- YNi₂Al₅ intermetallic (Immm, No. 71): r2SCAN R(450 nm) 59 %, R(550 nm) 60 %, R(633 nm) 57 %, R(650 nm) 56 %
- CaPd₅As₂ (calcium palladium arsenide) (Immm, No. 71): r2SCAN R(450 nm) 45 %, R(550 nm) 51 %, R(633 nm) 50 %, R(650 nm) 51 %
- Sr₄Pt₂Au intermetallic (R3̄m, No. 166): r2SCAN R(450 nm) 43 %, R(550 nm) 32 %, R(633 nm) 33 %, R(650 nm) 38 %
- Y2CuGaGe2 (Pmm2): r2SCAN R(450 nm) 43 %, R(550 nm) 48 %, R(633 nm) 53 %, R(650 nm) 54 %